* bare TiN(100), reaction TiI4 → TiI3* + I* at a full inhibitor layer of aniline (bound by aniline → C6H6N* + ½ H2; 4.5 per nm²), less one molecule per cell,, 1.78 nm² cell: r2SCAN+rVV10 Bader partial charge on the reacting I atom in the transition-state structure -0.55 e